tetragonal LaVO$_4$ [I4$_1$/amd], gallium substituting for vanadium, 1 out of 6 | r2SCAN meta-GGA | substitution energy 8.16 eV
Cu$_2$ZnO$_4$ [R3m], gallium substituting for zinc (6-fold site), 1 out of 4 | DFT (PBEsol) | substitution energy -2.17 eV
alpha-TeO2 [P41212], Ir substituting for Te, 1 in 8 | HSE06 hybrid DFT | substitution energy 2.68 eV
K$_2$MgC$_2$O$_6$ [R$\bar{3}$m], boron substituting for carbon, 1 out of 8 | HSE06 hybrid DFT | substitution energy -0.39 eV
ScTiNi [P-62m], V substituting for Ti, 1 in 9 | r2SCAN+rVV10 (remark: doubtful: it includes the strain energy of another functional's geometry) | substitution energy 0.42 eV
CaHfO3 [Cmcm], La substituting for Ca (4-fold site), 1 in 8 | r2SCAN meta-GGA | substitution energy 1.08 eV
ordered In$_{0.5}$Al$_{0.5}$N [Cm], boron substituting for aluminum (site 2 of 3), 1 out of 8 | PET-OMat-S (machine-learned potential) | substitution energy 1.59 eV
SnGeSi10 [Pmm2], P substituting for Si (site 8 of 10), 1 in 20 | OFR2 (remark: doubtful: it includes the strain energy of another functional's geometry) | substitution energy 0.16 eV
HfPd [Cmcm], Ag substituting for Pd, 1 in 12 | MACE-MPA-0 (machine-learned potential) | substitution energy 1.58 eV
Ca5ZnO6 [C2/m], Ga substituting for Zn, 1 in 4 | HSE06 hybrid DFT | substitution energy 1.32 eV
Mg9LaY2 [R-3m], Ba substituting for La, 1 in 4 | r2SCAN meta-GGA | substitution energy 0.20 eV
CaBiS$_2$Cl [C2/m], antimony substituting for bismuth, 1 out of 6 | r2SCAN+D4 (remark: doubtful: it includes the strain energy of another functional's geometry) | substitution energy 0.36 eV
monoclinic ReCoSr2O6 [P21/c], N_O (site 1 of 3), 1 out of 24 | r2SCAN meta-GGA (remark: not the ground state) | substitution energy 2.64 eV
Pb$_7$S$_2$Se$_3$Te$_2$ [P$\bar{1}$], antimony substituting for selenium (site 1 of 2), 1 out of 6 | BLYP (remark: doubtful: it includes the strain energy of another functional's geometry) | substitution energy 1.94 eV
post-titanite CaGe$_2$O$_5$, silicon substituting for oxygen (site 3 of 4), 1 out of 20 | r2SCAN meta-GGA | substitution energy 4.96 eV
TiBi$_4$ [C2/c], hafnium substituting for titanium, 1 out of 6 | PET-OMat-S (machine-learned potential) | substitution energy 0.14 eV
MgC$_2$ [P4$_2$/mnm], iron substituting for magnesium, 1 out of 16 | DFT-LDA (remark: doubtful: it includes the strain energy of another functional's geometry) | substitution energy 2.49 eV
Y2Pt5Si2 [P4/mmm], Ca substituting for Y (12-fold site), 1 in 8 | HSE06 hybrid DFT (remark: doubtful: it includes the strain energy of another functional's geometry) | substitution energy 1.43 eV
Ti$_6$RhCu [Fmmm], nickel substituting for copper, 1 out of 4 | r2SCAN+rVV10 (remark: doubtful: it includes the strain energy of another functional's geometry) | substitution energy -0.52 eV
TlCu$_2$BiCl$_6$ [R$\bar{3}$], lead substituting for bismuth, 1 out of 4 | MACE-MPA-0 (machine-learned potential) (remark: doubtful: it relaxed to a cell whose proportions differ from the given one's by over 8%) | substitution energy -0.38 eV
LaV$_2$Si$_2$C [P4/mmm], germanium substituting for silicon, 1 out of 8 | r2SCAN+SOC | substitution energy 0.04 eV
ScF3 [Pm-3m], H substituting for F, 1 in 24 | r2SCAN+SOC | substitution energy 5.36 eV
Pt$_5$Pd$_2$Zn [I4/mmm], aluminum substituting for platinum (next to 8 Pt and 4 Zn), 1 out of 25 | BLYP (remark: doubtful: it includes the strain energy of another functional's geometry) | substitution energy -2.55 eV
Ti2WRu6Al3 [P-3m1], Ag substituting for Ti, 1 in 6 | r2SCAN meta-GGA | substitution energy 3.65 eV